At the r²SCAN+rVV10 level, the reaction benzotriazole → C6H4N3* + H* (by N-H scission, opening one of the surface's Si-O bonds) on amorphous SiO2 with 4.1 OH per nm² (1.45 nm² cell) (remark: one patch of a glass that a learned potential made; the slab has a lower form) shows a H–O separation at the saddle point for the bond that forms of 1.32 Å, a N–Si separation at the saddle point for the bond that forms of 1.92 Å, a dTS(N–H) of the bond cleaved in the reaction of 1.17 Å, a dTS(O–Si) of the bond cleaved in the reaction of 2.11 Å and a lower bound on the imaginary frequency of the transition state of 605 cm-1.